DFT results

Formula & Space group & System & Method & Remark & Result & observed \\
\hline
Hf$_3$Co$_2$NiSi$_3$ & No. 156 & - & r2SCAN+rVV10 & - & average DOS within approximately ±0.2 eV of the Fermi level 0.259 states/eV per atom & - \\
Na$_2$AuBi$_3$ZrS$_8$ & No. 12 & - & WC & - & directionally averaged hole effective mass (harmonic mean) 0.370 m0 & - \\
In$_2$B$_3$NSb$_4$ & No. 160 & - & SOGGA & - & average DOS within approximately ±0.2 eV of the Fermi level 0.275 states/eV per atom & - \\
Ta$_2$MoSe$_4$Te$_2$ & No. 156 & biaxial ε$_∥$ = +3%, (0001) plane & HSE12s+SOC & - & average DOS within approximately ±0.2 eV of the Fermi level 0.424 states/eV per atom & - \\
Zr$_2$Sn & No. 194 & - & AM05 & doubtful: it includes the strain energy of another functional's geometry & formation energy per atom -0.55 eV/atom & - \\
AgSc$_2$AsSe$_2$ & No. 119 & - & WC & - & calculated minimum direct band gap 1.480 eV & - \\
CsAlAsH & P3m1 & +2.4% biaxial strain in the (0001) plane & GGA-PBEsol & - & electron effective mass m* 0.16 m0 & - \\
Br & No. 64 & - & HSE06+D3(BJ) & - & calculated energy band gap 2.56 eV & - \\
ordered Hf$_{0.25}$Ti$_{0.75}$O$_2$ & No. 12 & - & HSE & - & calculated minimum direct band gap 3.456 eV & - \\
CaC$_2$ & No. 2 & - & GGA-PBEsol & - & lowest ω$_{opt}$(Γ) (< 0 if imaginary) 239.0 1/cm; mean electronic dielectric constant ε$_∞$ 4.176; n$_{avg}$ (long-wavelength limit, mean over directions) 2.043 & CaC2 (phase not stated): refractive index = 1.75 (at 589 nm, tetragonal form) \\
Ru$_2$NiAl & No. 225 & - & optPBE-vdW & - & lowest ω$_{opt}$(Γ) (< 0 if imaginary) 138.5 1/cm & - \\
NbSn2Se2S4 & C2/m & -1.5% biaxial strain in the (001) plane & LDA & - & average DOS within approximately ±0.2 eV of the Fermi level 0.262 states/eV per atom & - \\
Ti5Fe4Ni & P4/mmm & - & HSEsol & - & volume per atom 12.4 Å³ per atom & - \\
RbBeP & P63/mmc & - & revTPSS & - & formation energy per atom -0.39 eV/atom & - \\
Ni2PdAl & P4/mmm & - & r²SCAN & - & average DOS within approximately ±0.2 eV of the Fermi level 0.624 states/eV per atom; average Fermi velocity 3.199 10⁵ m/s; spin polarisation in the vicinity of the Fermi level -65.98 %; shear modulus (VRH average) 87.60 GPa; Hill Young's modulus E$_H$ 228.3 GPa; elastic tensor component C$_{11}$ 257.6 GPa & - \\
SnSTe & P2/m & - & r2SCAN+rVV10 & - & mean distance between the Sn site and its first-shell neighbors 2.631 Å & - \\